DFT results

[rev-vdW-DF2] PdSnPt₂Se₈ in P1̄, no. 2: density of states within about 0.4 eV of the Fermi level = 0.272 states/eV per atom
[DFT (LDA)] Rb₄SSe in R3̄m, no. 166: volume = 37.5 Å³/atom
[DFT (r2SCAN)] Cu₄BaAs₂ in Cmmm, no. 65, under 20 GPa (remark: without LO-TO splitting): top optical phonon = 312 cm-1
[hybrid DFT (HSE06)] IrBr₃ in C2/m, no. 12: theoretical smallest direct gap = 2.838 eV